{"compound": "RbFeSiO4", "space_group": "Cm", "method": "r2SCAN+U", "net moment [μB per atom]": 0.00}